When the reaction HCOOH* → COOH* + H* on Ru(0001) precovered with 1.3 PhEt per nm² (1.59 nm² cell, PhEt: ethylbenzene) is calculated with harmonic transition-state theory on rev-vdW-DF2 (remark: this method missed its lab check on clean surfaces' barriers; any barrier to entering the layer is left out), the log10 of the reaction probability per collision from the gas (300 °C, if the layer doesn't block it) is -0.1.

We ran harmonic transition-state theory on optB88-vdW//rev-vdW-DF2 on Si2H6* → SiH3SiH2* + H* on Mo(110) precovered with 5.3 Cl/nm² (1.12 nm² surface supercell) (remark: the same calculation in rev-vdW-DF2 missed its lab check on clean surfaces' barriers) and found that its log10 of the reaction probability per collision from the gas (300 °C, if the layer doesn't block it) is 0.0.

We ran harmonic transition-state theory on RPBE//rev-vdW-DF2 on CH3CH(CH3)OH* → CH3C(CH3)OH* + H* on Ir(111) precovered with 11.6 F/nm² (1.03 nm² surface supercell) (remark: the barrier may be too low, as DFT didn't follow the whole path; any barrier to entering the layer is left out; may be too fast, as any rise to the separated fragments isn't counted) and found that its log10 of the reaction probability per collision from the gas (300 °C, if the layer doesn't block it) is -2.4.

We ran harmonic transition-state theory on r2SCAN+rVV10//rev-vdW-DF2 on the reaction Rh(C2H4)2(Cp)* → Rh(cyclo[CCHCHCHCH])(C2H4)2* + H* on Rh(111) precovered with 5.7 NH per nm² (1.57 nm² cell) (remark: the same calculation in rev-vdW-DF2 missed its lab check on clean surfaces' barriers; any barrier to entering the layer is left out; the slab's lower magnetic state isn't used; may be too fast, as any rise to the separated fragments isn't counted) and found that its log10 of the reaction probability per collision from the gas (300 °C, if the layer doesn't block it) is -0.8.

When the surface step SiCl3OC(CH3)(CHC(CH3)(O))* → SiCl2OC(CH3)(CHC(CH3)(O))* + Cl* on the Ni/Si-terminated NiSi(111) surface is calculated with harmonic transition-state theory on RPBE//rev-vdW-DF2 (remark: the saddle is mainly another motion than the bond's breaking), the log10 of the reaction probability per collision from the gas (300 °C) is -13.9.

When H loss from SiH4* to form SiH3* and H* on the Si-terminated (112) facet of tetragonal-phase MoSi2 already carrying 16.9 Si adatoms per nm² (1.24 nm² surface supercell) is calculated with harmonic transition-state theory on r2SCAN+rVV10//rev-vdW-DF2 (remark: the same calculation in rev-vdW-DF2 missed its lab check on clean surfaces' barriers; the layer has a lower arrangement that the search missed; the surface itself rearranges; counts from the reactant's rearranged layer), the log10 of the reaction probability per collision from the gas (300 °C) is -3.2.

When AlH(CH3)Cl(a) → AlHCl(a) + CH3(a), IrAl(110), Al/Ir termination is calculated with harmonic transition-state theory on r2SCAN+rVV10//rev-vdW-DF2 (remark: the same calculation in rev-vdW-DF2 missed its lab check on barriers), the log10 of the reaction probability per collision from the gas (300 °C) is 0.0.

When the reaction Cu(hfac)2* → Cu(CF3C(O)CC(CF3)O)(hfac)* + H* on Al-terminated θ-CuAl2(001) precovered with 3.8 CH3 per nm² (1.83 nm² cell, hfac: hexafluoroacetylacetonate) is calculated with harmonic transition-state theory on rev-vdW-DF2 (remark: this method missed its lab check on clean surfaces' barriers; the surface itself rearranges; the search may have missed a lower arrangement of the layer; may be too fast, as any rise to the separated fragments isn't counted), the log10 of the reaction probability per collision from the gas (300 °C, if the layer doesn't block it) is 0.0.

We ran harmonic transition-state theory on r2SCAN+rVV10//rev-vdW-DF2 on the reaction Al(C2H5)3* → Al(C2H5)2* + C2H5* on Al/Ni-terminated NiAl(110) precovered with 6.4 Cl per nm² (0.94 nm² surface supercell) (remark: the same calculation in rev-vdW-DF2 missed its lab check on clean surfaces' barriers; the layer rearranges into a higher form than its reference, and a lower one may exist; the search may have missed a lower arrangement of the layer; may be too fast, as any rise to the separated fragments isn't counted) and found that its log10 of the reaction probability per collision from the gas (300 °C, if the layer doesn't block it) is -0.7.

We ran harmonic transition-state theory on RPBE//rev-vdW-DF2 on the CH3CH2CH2CH3* → CH3CH2CH2CH2* + H* step on the Al-terminated γ-TiAl(110) slab and found that its log10 of the reaction probability per collision from the gas (300 °C) is -19.5.

When the reaction Ru(CO)4* → Ru(CO)3* + CO* on Al-terminated RuAl(100) precovered with 3.7 C2H5 per nm² (1.07 nm² surface supercell) is calculated with harmonic transition-state theory on optB88-vdW//rev-vdW-DF2 (remark: the same calculation in rev-vdW-DF2 missed its lab check on clean surfaces' barriers; the layer rearranges into a higher form than its reference, and a lower one may exist; may be too fast, as any rise to the separated fragments isn't counted), the log10 of the reaction probability per collision from the gas (300 °C, if the layer doesn't block it) is 0.0.